With r2SCAN+SOC, we obtain for Hg3Ga3SbAs2Te3 (Cm) a density of states within about 0.4 eV of the Fermi level of 0.055 states/eV per atom.
Calculations on Nb5Zn (Cmmm) with DFT-LDA yield a density of states within about 0.4 eV of the Fermi level of 0.991 states/eV per atom.
Calculations on MgGa (Cmmm) with HSE12 (remark: doubtful: the k-mesh, or the interpolation on it, may be too coarse) yield a density of states within about 0.4 eV of the Fermi level of 0.241 states/eV per atom.
With HSE06 hybrid DFT, we obtain for MnRuSn4 (I422) a density of states within about 0.4 eV of the Fermi level of 0.379 states/eV per atom, a spin polarisation near the Fermi level of -17.02 %, a highest zone-centre vibration of the computed cell of 222.0 cm⁻¹, a largest spin moment on one atom of 4.029 μB and an energy of mixing from MnSn2 and RuSn2 in the I4/mcm structure of -29.56 meV/atom.
With DFT-LDA, we obtain for Zr4AuIn (P2/m) a density of states within about 0.4 eV of the Fermi level of 0.965 states/eV per atom.
With BEEF-vdW, we obtain for MgTi2CSn (P4/mmm) a density of states within about 0.4 eV of the Fermi level of 0.770 states/eV per atom.
With HSE06 hybrid DFT, we obtain for HfIrCoIn (Imm2) a density of states within about 0.4 eV of the Fermi level of 0.281 states/eV per atom, a spin polarisation near the Fermi level of 58.42 % and a largest spin moment on one atom of 1.662 μB.
With vdW-DF-cx, we obtain for BaSrBi10 (C2/m) a density of states within about 0.4 eV of the Fermi level of 0.521 states/eV per atom.